tetragonal GaSn2Sb [#122] was studied in r²SCAN+rVV10, where its density equals 5.59 g cm⁻³, its energy relative to competing phases equals 82 meV/atom, its E_coh equals 3.21 eV/atom and its electronic DOS g(EF) equals 0.01 per eV per atom.
monoclinic BaCuFeO3 [#7] was studied in r²SCAN+U, where its density equals 5.22 g cm⁻³ and its energy relative to competing phases equals 72 meV/atom.
Within r²SCAN+rVV10, tetragonal SnNbF6 [#87] is found to have a density of 4.28 g cm⁻³, an energy relative to competing phases of 107 meV/atom and an E_coh of 4.84 eV/atom.
orthorhombic Pt4CuSb3 [#55] was studied in r²SCAN+rVV10, where its density equals 13.73 g cm⁻³, its energy relative to competing phases equals 207 meV/atom, its E_coh equals 4.79 eV/atom and its electronic DOS g(EF) equals 0.48 per eV per atom.